Formula & Symmetry & Theory & Interband ε2 (3 eV) & Interband ε2 (5 eV) \\
\hline
Ho2Cu2In & P4/mbm & DFT-r2SCAN & 12 & 5.8 \\
orthorhombic AuSc$_{3}$N & No. 74 & DFT-r2SCAN & 9.5 & 8.2 \\